According to r²SCAN, VCuTlCs2Te4 [C2] (remark: the magnetic order is undecided) has a maximum magnetic moment on an individual atom of 1.47 μ_B, a saturation magnetisation μ_0M_s of 0.03 T, an abs(P(E_F)) of 100 % and an energetic preference for ferromagnetism over the lowest-lying alternative ordering of 6 meV per magnetic atom.

At the r²SCAN level, TcSi [P-6m2] shows a volume per atom of 14 Å3/atom.

At the PBEsol, from the optical spectrum level, Sn12AgPd11Mg9Li15 [P3m1] (wavelength: 633, thickness: 10) shows a plasma frequency of the Drude term of 5.80 eV.

According to r²SCAN, Sc2O2Te [I4/mmm] has a rigidity modulus of 45 GPa and a modulus of elasticity in tension of 118 GPa.

At the r²SCAN level, Au2MgO4 [P2_1/c] shows a K_0 of 93 GPa.

At the r²SCAN level, VGaPd2O4 [R-3m] shows a volume per atom of 11 Å3/atom.

At the Eliashberg theory (on r²SCAN's linear response, with PBEsol's spin-orbit correction) level, Pt3Te [I4/mmm] (spin-orbit: if heavy) shows a superconducting critical temperature T_c from the isotropic Eliashberg equations of 0.4 K, an anisotropic Eliashberg Tc with the r2SCAN functional (incl. SOC correction, if any) of 0.5 K, an electron-phonon coupling constant λ of 0.45, a logarithmic average phonon frequency ω_log in r2SCAN, including any spin-orbit correction of 9.9 meV, a r2SCAN electronic specific heat coefficient γ, including any spin-orbit correction of 10.07 mJ/(mol K²) and a clean-limit London penetration depth (r2SCAN, with any spin-orbit correction) of 82 nm.

According to r²SCAN+U, VTiO4 [C2/m] has a ρ of 3.84 g/cc and a formation energy ΔE_cp relative to the most competing phases of 5 meV/atom.

At the r²SCAN level, ZrHfMgN3 [Imm2] shows an optical transmission window width above the lowest-energy plasmon of 0.77 eV, an energy width of the hyperbolic regime of 0.76 eV, a chroma of 27, a L* of 56, an a* (redness/greenness) of 21 and a b* value of 17.

According to r²SCAN, In2PS [P4/mmm] has a ΔH_f of -0.4 eV atom⁻¹.

According to r²SCAN, SnCdAgLiSe4 [I-4] has a ΔH_f of -0.7 eV atom⁻¹.

According to r²SCAN+rVV10, ordered Mg0.75Hg0.25Se [P-43m] has a K_0 of 51 GPa.